{"formula": "Sm2(CN2)3", "sg": "C2/m", "xc": "BSE on r2SCAN", "carbon K-edge XANES linear dichroic signal [Mb]": 20.10, "BSE depth of the lowest-energy C K-edge XAS peak below the CBM [eV]": 1.9}
{"formula": "smithsonite (zinc(II) carbonate)", "sg": "R-3c, rhombohedral", "xc": "BSE on r2SCAN", "carbon K-edge XANES linear dichroic signal [Mb]": 26.20, "BSE depth of the lowest-energy C K-edge XAS peak below the CBM [eV]": 4.6}